Task: estimate the HSE06 hybrid DFT result for a neutral In vacancy (site 3 of 3) in ordered In0.5Al0.5N (Cm) (32-atom cell).
Answer: theoretical largest gap near EF 1.065 eV, theoretical energy separation between the highest filled and lowest empty states 1.065 eV, total magnetic moment per cell 3 Bohr magnetons and maximum atom-resolved spin moment 0.668 Bohr magnetons
In the lab, In0.5Al0.5N (alloy, wurtzite, P63mc) shows an optical gap of 2.56 eV (film, sputtered on sapphire, degenerate n-type 10^20-10^21 cm-3, Burstein-Moss shifted).